First-principles data

trigonal Se(10-10)/monoclinic Nb2O5(001) junction by r²SCAN+rVV10 with HSE06 band edges => valence band discontinuity ΔEv (positive if higher in Se) 3.16 eV, conduction band discontinuity ΔEc (positive if higher in Se) 0.63 eV
cubic TiIr3(100) deposited on cubic YPd3(100) by r²SCAN+rVV10 => work of separation W_sep 4.40 J/m², closest atomic contact across the interface 2.59 Å, V_CPD 0.50 eV
ScGe in contact with c-BN(001) by r2SCAN => specific interface energy γi 1.60 J/m²
Fm-3m LaTe(100) on Pca21 ZrO2(100) by r²SCAN+rVV10 (remark: this method failed a lab check: work of separation) => work of separation W_sep 1.00 J/m²
PtTeSe/PtSe2 heterobilayer by r²SCAN+rVV10 with HSE06 band edges => conduction band discontinuity ΔEc (positive if higher in PtTeSe) -0.333 eV
TiSb on SiGe(110) by r²SCAN with HSE06 band edges (remark: this method failed its lab check) => n-type SBH 0.50 eV, p-type SBH 0.53 eV
Zr0.7Mg0.3O1.7/GaN gate stack by r²SCAN with hybrid band edges (remark: a learned potential made the glass) => valence band offset (VBO, hole barrier) 1.165 eV
cubic TmMg(110) deposited on orthorhombic AgCuS(110) by r²SCAN+rVV10 => closest atomic contact across the interface 2.56 Å, interface dipole potential -0.84 eV
α-Pt2Si(101) deposited on monoclinic V2O5(001) by r²SCAN+rVV10 => closest atomic contact across the interface 1.67 Å, interface dipole potential -2.07 eV
hexagonal CuI(11-20)/monoclinic ZnSiO3(110) junction by r²SCAN+rVV10 with HSE06 band edges => valence band discontinuity ΔEv (positive if higher in CuI) 3.34 eV, conduction band discontinuity ΔEc (positive if higher in CuI) 0.38 eV
substitutional Al on Ge or Si sites at the Ge/Si0.25Ge0.75(001) interface, 1.59×10¹⁴ per cm² by HSE06 (remark: the alloy is an ordered stand-in) => interfacial segregation energy relative to bulk Si0.25Ge0.75 -0.12 eV, energy change on moving the impurity from bulk germanium to the interface 0.03 eV, partitioning energy (bulk Ge minus bulk Si0.25Ge0.75) -0.15 eV
P_Si at the PtSi(110)/Si(111) interface, 1.3×10¹⁴ per cm² by r2SCAN (remark: the Fermi level reaches a band edge; an idealized interface; this method failed its lab check) => Schottky barrier height for electrons 0.03 eV, ΦBp 0.74 eV